{"formula": "Sc2NiAs(011)", "sg": "Pmc21, #26", "case": "no spin", "xc": "DFT (r2SCAN)", "surface energy σ [J/m²]": 1.5}